| formula | symmetry | system | method | remark | result |
|---|---|---|---|---|---|
| LaPtSi$_2$ | No. 63 | - | r²SCAN | - | surface energy of the lowest termination of the easiest face 1.17 J/m² |
| α-V$_2$O$_5$ | No. 59 | - | r²SCAN+U | - | shear modulus 35 GPa; Young's modulus 88 GPa |
| LuCu$_2$O$_4$ | No. 88 | - | HSE06 (on a learned potential's structures, which DFT didn't relax again where its forces were small, with any size correction from that potential's own relaxations, and in HSE06's lattice) | - | migration barrier for O by vacancies in all three directions, by HSE06 0.85 eV |
| LuSb15Br48 | Cm | - | HSE06+D3 | - | formation energy -0.69 eV/atom |
| Sc6Zr2N | C2/c | - | r²SCAN | - | volume 21.7 Å³/atom |
| TlTeF5 | Pnma | (100) surface | r²SCAN+rVV10 | - | ionization potential 7.51 eV |
| CuSb | P63/mmc | (11-21) surface | r²SCAN | - | surface energy 0.62 J/m2 |
| SbAsS$_3$ | No. 14 | - | r²SCAN+rVV10 | - | bulk modulus 20 GPa |
| CaVO$_2$ | No. 166 | element: O, u: V 3 | r²SCAN+U with 3 eV on V | - | energy of a vacancy of O in a face 6.25 eV |
| Er$_2$UCo$_2$ | No. 15 | - | r²SCAN | 4f moments left out | magnetic moment 0.21 μB/atom |
| CuNbTe2 | P21/m | - | r²SCAN | - | shear modulus 40 GPa; Young's modulus 101 GPa |
| NiVO$_4$ | No. 12 | - | r²SCAN | - | shear modulus 59 GPa; Young's modulus 156 GPa |
| Sr$_2$GeO$_4$ | No. 33 | Cu at an interstitial site (Cu$_\text{i}$) | the study of a defect (r²SCAN, against HSE06's band edges) | - | defect's formation energy in mid-gap, under the growth that favours it 1.79 eV; interstitial's formation energy in mid-gap, from its element 1.79 eV |
| Mg$_4$ZnAl$_3$Cr$_4$S$_{16}$(001) surface | No. 10 | - | r²SCAN | - | surface energy 0.59 J/m2 |
| CeSiO | R-3m | - | r²SCAN | - | volume 18.6 Å³/atom |
| BaPtZn | P63/mmc | - | r²SCAN | - | bulk modulus 58 GPa |